* orthorhombic YB$_{2}$C [Pbam]: r2SCAN meta-GGA unscreened Drude plasma energy 3.74 eV, minimum unscreened ħω_p over polarizations 3.19 eV, energy of the lowest plasmon mode 17.44 eV, solar energy absorption of an opaque layer 54 %, T$_{lum}$ (film thickness 10 nm) 51 %, hyperbolic bandwidth 0.00 eV
* tetragonal Sr$_{2}$PtAu [P4/mmm]: r2SCAN meta-GGA unscreened Drude plasma energy 4.98 eV, minimum unscreened ħω_p over polarizations 4.86 eV, energy of the lowest plasmon mode 10.14 eV, solar energy absorption of an opaque layer 46 %, T$_{lum}$ (film thickness 10 nm) 33 %, hyperbolic bandwidth 0.00 eV